DFT results

Task: estimate the hybrid DFT (HSE06) result for Sr3WO6 (R-3).
Answer: theoretical min. direct gap 4.81 eV, theoretical electronic band gap E_g with SOC included 4.76 eV, density 5.65 g/cm³ and formation energy with respect to competing phases -26 meV/atom